Computed values

With DFT-PBEsol, we obtain for a (101)-oriented TaP4 surface (No. 123) (8.1 Å slab) a density of states within about 0.2 eV of the Fermi energy of 0.558 states/eV per atom.